DFT results

amorphous HfO2 on amorphous In3GaZn2O8, O atom (bonded to 1 H at 1.01 Å, 1 Zn at 1.99 Å and 2 In at 2.21 to 2.29 Å; bonded to the added H; 4.0 Å into the amorphous In3GaZn2O8 from the interface) at interstitial H (charge +1; 3.2 Å into the amorphous In3GaZn2O8 from the interface) in a stack
functional: r2SCAN ΔSCF on HSE06 geometries
remark: atoms' shifts narrowly missed their lab check; one small model of the interface
O 1s core-electron binding energy shift (ΔCEBE), zeroed at the interior average of the amorphous In3GaZn2O8 film without the defect: 1.30 eV

Al2O3 on the Ga-terminated GaSb(001) surface, O atom (bonded to 2 Al at 1.73 to 1.80 Å and 1 Ga at 2.15 Å; 0.3 Å into the amorphous Al2O3 from the interface) in a stack
functional: HSE06 ΔSCF
remark: atoms' shifts narrowly missed their lab check; one small model of the interface
ΔE_B(O 1s) referenced to the average line position inside the a-Al2O3 layer: -0.86 eV